DFT results

| Compound | System | Theory | Remark | Result |
|---|---|---|---|---|
| Ta(CO)4* → Ta(CO)3* + CO* on Si-terminated TaSi2(10-12) | - | r2SCAN+rVV10//rev-vdW-DF2 | this method puts whole depositions too far uphill; the surface itself rearranges | reaction energy at infinite separation of the adsorbed species -0.61 eV |
| H/Si(110) surface, H-covered everywhere but the reaction site | reaction Ga(CH3)3(g) → Ga(CH3)2* + CH3* (dissociative adsorption) at two bonded surface atoms (bare Si and bare Si), A = 1.25 nm² per surface cell | r2SCAN+rVV10 | the saddle may be that of another motion | ZPE shift of the forward reaction barrier, from the adsorbed state -0.02 eV; ZPE(TS) − ZPE(separated reactants) -0.01 eV |
| the gas-phase dissociative electron attachment e⁻ + C6H5I → C6H4I (SMILES Ic1[c]cccc1) + H⁻ | parent molecule: iodobenzene | ωB97M-V//ωB97X-D3(BJ) | not checked against measurements | thermochemical onset at 0 K 4.09 eV |
| a free-standing (101) film of 6 cation layers cut from tetragonal (P42/nmc) HfO2 | indexed on a 3.6 × 3.6 × 5.2 Å cell, with 2 H2O taken up on each face per 45 Å² cell | PBEsol on r2SCAN+rVV10 geometries | not checked against measurements; sensitive to the arrangement of H | abs(E_vac(top face) − E_vac(bottom face)) 0.07 eV |
| bare tungsten(110) | bis(cyclopentadienyl)dimethylhafnium adsorbed on a full inhibitor layer of 3-hexyne (bound by hexyne → C6H9* + ½ H2; 3.4 per nm²), at a gas pressure of 10 Pa, in a 1.48 nm² simulation cell | transition-state theory on rev-vdW-DF2//r2SCAN+rVV10 | not checked against measurements; with estimated vibrations | log10 θeq of the intact molecule at 250 °C, neglecting reactions -9.8 |
| free-standing rutile (P42/mnm) SnO2(100) slab with 8 cation layers | no adsorbates | r2SCAN+rVV10 | not checked against measurements | mean d(M–O_2c) at the surface 2.00 Å; mean Bader charge of 2-coordinate oxygen at the surface -1.16 e; mean d(M–O_3c) at the surface 2.10 Å; mean Bader charge of 3-coordinate oxygen at the surface -1.27 e |
| H3O⁺-promoted hydrolysis of the Si–N bond of the Si3N4 model cluster Si(NHSiH3)2F-NHSiH3 in water | with 3 extra explicit water molecules and 1 M etchant, via an associative route | ωB97M-V/SMD//B3LYP-D4 | this method missed its lab check | relative Gibbs energy of intermediate 3 (adduct, 25 °C, separated reactants = 0) 6.8 kJ/mol; Gibbs free energy change at 25 °C on going from the separated reactants to transition state 4 (breaking of the Si-N bond) 19.3 kJ/mol; relative free energy of the product complex (PC) at 25 °C, with the sum of the isolated reactants set to zero -32.8 kJ/mol |
| CCHCHCC(ads) → CHCHC(ads) + C2(ads) on Mo(321) | - | r2SCAN+rVV10//rev-vdW-DF2 | not checked against measurements | reaction energy at infinite separation of the adsorbed species -0.33 eV |